Q: What does HSE06 give for the (110) surface plane of zircon LuVO4 (10.0 Å thick film)?
A: The computed minimum direct band gap is 4.239 eV.
In experiments on bulk LuVO4 (I41/amd), the band gap is 3.8 eV (single crystal).

Task: estimate the r²SCAN result for the (001) surface plane of B31 NiSi (11.2 Å thick film).
Answer: WF 4.52 eV
As measured, NiSi (Pnma) has a work function of 4.7 eV.

Task: estimate the WC result for CaFe2Si4O12 [C2] (remark: not the ground state).
Answer: computed largest spacing between adjacent energy levels near the Fermi level 0.854 eV and computed HOMO-LUMO gap 0.854 eV

Task: estimate the LDA result for HfWC2 [P-6m2].
Answer: D(E) averaged from about 0.4 eV below to about 0.4 eV above E_F 0.565 states/eV per atom

Q: What does AM05 give for SrCaCd4Sb4 [C2/m] (remark: doubtful: it includes the strain energy of another functional's geometry)?
A: The heat of formation is -0.46 eV/atom.

Task: estimate the rev-vdW-DF2 result for a neutral Mo vacancy defect (Vac_Mo) (next to 3 Se and 3 Te) in ordered MoSe0.5Te1.5 [P3m1] (24 atoms per supercell, pure elements as reference).
Answer: E_f 3.61 eV

Task: estimate the PBE result for a neutral Al-on-Ga antisite (site 2 of 2) in GaAlN2 [P3m1] (32-atom cell).
Answer: average outward displacement of the defect's nearest neighbors -0.049 Å and largest displacement magnitude among host-lattice atoms 0.062 Å

Q: What does PBEsol give for a neutral As vacancy (site 3 of 3) in TaNb5As6 [P-6m2] (36-atom cell, from the pure elements)?
A: The E_f is 4.14 eV.

Q: What does r²SCAN give for NaTh3 [Pm-3m]?
A: The a-axis length is 5.034 Å.

Task: estimate the LDA result for a neutral Ga vacancy defect (Vac_Ga) (site 1 of 3) in Ga3Al3P2As4 [P3m1] (36 atoms per supercell, pure elements as reference) (remark: doubtful: it includes the strain energy of another functional's geometry).
Answer: E_f 3.53 eV

Task: estimate the vdW-DF2 result for a freestanding sheet of molybdomenite (PbSeO3) (2-layer).
Answer: ionization potential (IP) 6.06 eV

Q: What does PW91 give for Cd2Zn2SeS3 [Fmm2] (remark: doubtful: it includes the strain energy of another functional's geometry)?
A: The heat of formation is -0.71 eV/atom.